{"compound": "freestanding (110)-oriented tetragonal HfO₂ (P42/nmc) thin film with a thickness of 6 cation layers", "system": "reference cell for hkl: 3.6 × 3.6 × 5.2 Å, adsorbate loading per face: 2 H₂O per 26 Å²", "method": "LDA on r2SCAN+rVV10 geometries", "remark": "not checked against measurements", "parent-crystal ΔE vs. bulk monoclinic (P21/c) [meV per cation]": 114.6}